Within DFT-PBEsol, the ordered MgSn<sub>0.5</sub>Si<sub>0.5</sub>P<sub>2</sub>(100) surface (I-4, tetragonal) (8.7 Å thin film) is found to have an E<sub>vac</sub> − E<sub>VBM</sub> of 4.9 eV. Ba<sub>2</sub>Mg<sub>2</sub>Ga (C2/c, monoclinic) was studied in DFT-PBEsol, where its mean atomic volume equals 33 Å3/atom.